{"formula": "wurtzite-structure GaN with 16.7% of its cation sites occupied by La", "case": "+1% biaxially strained (0001) film, disorder represented by a single Ga40La8N48 SQS, concerted polarization flip through the flat-layered hexagonal structure", "xc": "DFT-LDA", "remark": "the same calculation in r2SCAN+rVV10 missed its lab check; real films switch at far lower fields", "homogeneous-switching coercive field from the path's steepest slope, forward [MV/cm]": 36.5, "ideal coercive field from the steepest point of the switching energy profile, backward [MV/cm]": 37.3}
{"formula": "Al/F co-substituted polar orthorhombic Hf0.5Zr0.5O2, Al at 12.5% of the cation sublattice and F at 6.25% of the anion sublattice", "case": "zero stress, single Hf14Zr14Al4O60F4 SQS, homogeneous polarization switching via the tetragonal phase", "xc": "GGA-PBEsol", "remark": "the same calculation in r2SCAN+rVV10 missed its lab check; a more distorted form of the stress-free polar phase is lower; the tetragonal structure is distorted; real films switch at far lower fields", "homogeneous-switching coercive field from the path's steepest slope, forward [MV/cm]": 15.3, "ideal coercive field from the steepest point of the switching energy profile, backward [MV/cm]": 17.2}
{"formula": "charge-compensated V-doped polar orthorhombic Hf0.5Zr0.5O2 (Pca2_1) with V on 12.5% and vacancies on 3.12% of the cation sites", "case": "zero external stress, single Zr14Hf13V4O64 SQS cell, concerted ferroelectric switching by O migration across the cation layers via Pbcm", "xc": "GGA-PBEsol", "remark": "the same calculation in r2SCAN+rVV10 missed its lab check; real films switch at far lower fields", "homogeneous-switching coercive field from the path's steepest slope, forward [MV/cm]": 15.3, "ideal coercive field from the steepest point of the switching energy profile, backward [MV/cm]": 27.0}
{"formula": "La/F co-substituted polar orthorhombic HfO2, La at 6.25% of the cation sublattice and F at 3.12% of the anion sublattice", "case": "zero stress, single Hf30La2O62F2 SQS, homogeneous polarization switching via the tetragonal phase", "xc": "r²SCAN", "remark": "the same calculation in r2SCAN+rVV10 missed its lab check; the tetragonal structure is distorted; real films switch at far lower fields", "homogeneous-switching coercive field from the path's steepest slope, forward [MV/cm]": 15.7, "ideal coercive field from the steepest point of the switching energy profile, backward [MV/cm]": 13.5}
{"formula": "La/F co-substituted polar orthorhombic HfO2, La at 3.12% of the cation sublattice and F at 1.56% of the anion sublattice", "case": "fully relaxed at zero stress, one Hf31LaO63F special quasirandom structure, uniform switching path that exchanges the polar and spacer layers", "xc": "r²SCAN+rVV10", "remark": "this method missed its lab check; real films switch at far lower fields", "homogeneous-switching coercive field from the path's steepest slope, forward [MV/cm]": 16.0, "ideal coercive field from the steepest point of the switching energy profile, backward [MV/cm]": 14.6}
{"formula": "Hf0.5Zr0.5O2:Ga (Pca2₁, 6.25% cation-site substitution, 1.56% of O sites vacant for charge balance)", "case": "(001) film, 0% biaxial strain, Hf15Zr15Ga2O63 SQS cell, homogeneous polarization switching via Pbcm with O crossing the cation planes", "xc": "r²SCAN+rVV10", "remark": "this method missed its lab check; real films switch at far lower fields", "homogeneous-switching coercive field from the path's steepest slope, forward [MV/cm]": 16.5, "ideal coercive field from the steepest point of the switching energy profile, backward [MV/cm]": 14.5}
{"formula": "Hf0.5Zr0.5O2:Mg (Pca2₁, 3.12% cation-site substitution, 1.56% of O sites vacant for charge balance)", "case": "Zr16Hf15MgO63 SQS (one configuration), (111) film strained biaxially by -3%, collective polarization reversal, o-t-o path", "xc": "GGA-PBEsol", "remark": "the same calculation in r2SCAN+rVV10 missed its lab check; the tetragonal structure is no minimum here, so the path may pass by others; real films switch at far lower fields", "homogeneous-switching coercive field from the path's steepest slope, forward [MV/cm]": 10.8, "ideal coercive field from the steepest point of the switching energy profile, backward [MV/cm]": 7.0}
{"formula": "wurtzite-structure AlN with 16.7% of its cation sites occupied by La", "case": "+2% biaxially strained (0001) film, disorder represented by a single Al40La8N48 SQS, concerted polarization flip through the flat-layered hexagonal structure", "xc": "r²SCAN+rVV10", "remark": "this method missed its lab check; real films switch at far lower fields", "homogeneous-switching coercive field from the path's steepest slope, forward [MV/cm]": 30.2, "ideal coercive field from the steepest point of the switching energy profile, backward [MV/cm]": 28.7}
{"formula": "Te-alloyed polar Pca2₁ HfO2 with Te on 3.12% of cation sites", "case": "zero stress, single Hf31TeO64 SQS, homogeneous polarization switching via the tetragonal phase", "xc": "DFT-LDA", "remark": "the same calculation in r2SCAN+rVV10 missed its lab check; real films switch at far lower fields", "homogeneous-switching coercive field from the path's steepest slope, forward [MV/cm]": 21.6, "ideal coercive field from the steepest point of the switching energy profile, backward [MV/cm]": 21.4}
{"formula": "polar HfO2 (Pca2_1, No. 29) with 12.5% overall cation-site Al occupancy built up by successively filling adjacent cation layers parallel to the bc plane and 3.12% of the O positions left empty to compensate", "case": "mechanically free, Hf28Al4O62 cell, homogeneous polarization reversal along the pathway through the tetragonal polymorph", "xc": "GGA-PBEsol", "remark": "the same calculation in r2SCAN+rVV10 missed its lab check; the tetragonal structure is distorted; real films switch at far lower fields", "homogeneous-switching coercive field from the path's steepest slope, forward [MV/cm]": 18.8, "ideal coercive field from the steepest point of the switching energy profile, backward [MV/cm]": 34.1}
{"formula": "Y- and Nb-codoped o-ZrO2 (Pca2₁), Y at 6.25% and Nb at 6.25% of the cation sublattice", "case": "Zr28Y2Nb2O64 SQS (one configuration), (001) film strained biaxially by 0%, collective polarization reversal, o-t-o path", "xc": "r²SCAN+rVV10", "remark": "this method missed its lab check; real films switch at far lower fields", "homogeneous-switching coercive field from the path's steepest slope, forward [MV/cm]": 8.8, "ideal coercive field from the steepest point of the switching energy profile, backward [MV/cm]": 8.6}
{"formula": "HfO2:Mg (Pca2₁, 3.12% cation-site substitution, 1.56% of O sites vacant for charge balance)", "case": "zero external stress, single Hf31MgO63 SQS cell, concerted ferroelectric switching by O migration across the cation layers via Pbcm", "xc": "r²SCAN+rVV10", "remark": "this method missed its lab check; real films switch at far lower fields", "homogeneous-switching coercive field from the path's steepest slope, forward [MV/cm]": 17.3, "ideal coercive field from the steepest point of the switching energy profile, backward [MV/cm]": 17.3}
{"formula": "La- and Ta-codoped o-Hf0.5Zr0.5O2 (Pca2₁), La at 3.12% and Ta at 3.12% of the cation sublattice", "case": "fully relaxed at zero stress, one Hf15Zr15LaTaO64 special quasirandom structure, uniform switching path that exchanges the polar and spacer layers", "xc": "GGA-PBEsol", "remark": "the same calculation in r2SCAN+rVV10 missed its lab check; another path to the same state is lower; real films switch at far lower fields", "homogeneous-switching coercive field from the path's steepest slope, forward [MV/cm]": 13.5, "ideal coercive field from the steepest point of the switching energy profile, backward [MV/cm]": 14.2}
{"formula": "wurtzite-structure GaN with 41.7% of its cation sites occupied by Y", "case": "zero stress, single Ga28Y20N48 SQS, homogeneous polarization switching via the nonpolar h-BN-like phase", "xc": "DFT-LDA", "remark": "the same calculation in r2SCAN+rVV10 missed its lab check; real films switch at far lower fields", "homogeneous-switching coercive field from the path's steepest slope, forward [MV/cm]": 16.3, "ideal coercive field from the steepest point of the switching energy profile, backward [MV/cm]": 18.9}
{"formula": "Ce-alloyed polar Pca2₁ Hf0.5Zr0.5O2 with Ce on 6.25% of cation sites", "case": "(111) film, -1% biaxial strain, Hf15Zr15Ce2O64 SQS cell, homogeneous polarization switching via Pbcm with O crossing the cation planes", "xc": "GGA-PBEsol", "remark": "the same calculation in r2SCAN+rVV10 missed its lab check; real films switch at far lower fields", "homogeneous-switching coercive field from the path's steepest slope, forward [MV/cm]": 16.9, "ideal coercive field from the steepest point of the switching energy profile, backward [MV/cm]": 16.8}
{"formula": "Ga–Sc co-doped polar o-phase Hf0.5Zr0.5O2 (Pca2_1) with Ga on 3.12% and Sc on 3.12% of cation sites, compensated by vacancies on 1.56% of O sites", "case": "zero stress, single Hf15Zr15GaScO63 SQS, homogeneous polarization switching via the tetragonal phase", "xc": "r²SCAN+rVV10", "remark": "this method missed its lab check; real films switch at far lower fields", "homogeneous-switching coercive field from the path's steepest slope, forward [MV/cm]": 10.8, "ideal coercive field from the steepest point of the switching energy profile, backward [MV/cm]": 6.8}
{"formula": "Hf0.5Zr0.5O2:Sc (Pca2₁, 6.25% cation-site substitution, 1.56% of O sites vacant for charge balance)", "case": "(111) film, 0% biaxial strain, Hf15Zr15Sc2O63 SQS cell, homogeneous polarization switching via Pbcm with O crossing the cation planes", "xc": "r²SCAN+rVV10", "remark": "this method missed its lab check; real films switch at far lower fields", "homogeneous-switching coercive field from the path's steepest slope, forward [MV/cm]": 17.3, "ideal coercive field from the steepest point of the switching energy profile, backward [MV/cm]": 16.7}
{"formula": "Ti-alloyed polar Pca2₁ Hf0.5Zr0.5O2 with Ti on 6.25% of cation sites", "case": "(001) film, -1% biaxial strain, Hf15Zr15Ti2O64 SQS cell, homogeneous polarization switching via Pbcm with O crossing the cation planes", "xc": "GGA-PBEsol", "remark": "the same calculation in r2SCAN+rVV10 missed its lab check; real films switch at far lower fields", "homogeneous-switching coercive field from the path's steepest slope, forward [MV/cm]": 15.9, "ideal coercive field from the steepest point of the switching energy profile, backward [MV/cm]": 15.9}
{"formula": "Si-alloyed polar Pca2₁ ZrO2 with Si on 6.25% of cation sites", "case": "(001) film, -3% biaxial strain, Zr30Si2O64 SQS cell, homogeneous polarization switching via Pbcm with O crossing the cation planes", "xc": "r²SCAN+rVV10", "remark": "this method missed its lab check; real films switch at far lower fields", "homogeneous-switching coercive field from the path's steepest slope, forward [MV/cm]": 23.3, "ideal coercive field from the steepest point of the switching energy profile, backward [MV/cm]": 23.2}
{"formula": "wurtzite-structure AlN with 4.17% of its cation sites occupied by B", "case": "zero stress, single Al46B2N48 SQS, homogeneous polarization switching via the nonpolar h-BN-like phase", "xc": "GGA-PBEsol", "remark": "the same calculation in r2SCAN+rVV10 missed its lab check; real films switch at far lower fields", "homogeneous-switching coercive field from the path's steepest slope, forward [MV/cm]": 29.5, "ideal coercive field from the steepest point of the switching energy profile, backward [MV/cm]": 29.5}
{"formula": "wz-AlN", "case": "ε = 0% (biaxial), (0001) film, collective wurtzite-to-wurtzite inversion via the layered-hexagonal geometry", "xc": "r²SCAN+rVV10", "remark": "this method missed its lab check; real films switch at far lower fields", "homogeneous-switching coercive field from the path's steepest slope, forward [MV/cm]": 40.3, "ideal coercive field from the steepest point of the switching energy profile, backward [MV/cm]": 40.0}
{"formula": "Sn-alloyed polar Pca2₁ HfO2 with Sn on 12.5% of cation sites", "case": "zero external stress, single Hf28Sn4O64 SQS cell, concerted ferroelectric switching by O migration across the cation layers via Pbcm", "xc": "GGA-PBEsol", "remark": "the same calculation in r2SCAN+rVV10 missed its lab check; real films switch at far lower fields", "homogeneous-switching coercive field from the path's steepest slope, forward [MV/cm]": 16.9, "ideal coercive field from the steepest point of the switching energy profile, backward [MV/cm]": 16.9}
{"formula": "polar orthorhombic (Pca21) HfO2", "case": "(111)-oriented layer strained biaxially by +3%, whole-crystal polarization flip by way of the tetragonal polymorph", "xc": "r²SCAN", "remark": "the same calculation in r2SCAN+rVV10 missed its lab check; the tetragonal structure is no minimum here, so the path may pass by others; real films switch at far lower fields", "homogeneous-switching coercive field from the path's steepest slope, forward [MV/cm]": 12.5, "ideal coercive field from the steepest point of the switching energy profile, backward [MV/cm]": 13.2}
{"formula": "wurtzite ZnO with Cd on 16.7% of the cation sites", "case": "stress-free, one quasi-random Zn40Cd8O48 cell, uniform polarization reversal through the layered hexagonal structure", "xc": "r²SCAN", "remark": "the same calculation in r2SCAN+rVV10 missed its lab check; real films switch at far lower fields", "homogeneous-switching coercive field from the path's steepest slope, forward [MV/cm]": 17.6, "ideal coercive field from the steepest point of the switching energy profile, backward [MV/cm]": 17.5}
{"formula": "wurtzite Al0.75Sc0.25N with B on 8.33% of the cation sites", "case": "(0001) film at -1% biaxial strain, one quasi-random Al32Sc12B4N48 cell, uniform polarization reversal through the layered hexagonal structure", "xc": "DFT-LDA", "remark": "the same calculation in r2SCAN+rVV10 missed its lab check; real films switch at far lower fields", "homogeneous-switching coercive field from the path's steepest slope, forward [MV/cm]": 22.1, "ideal coercive field from the steepest point of the switching energy profile, backward [MV/cm]": 23.0}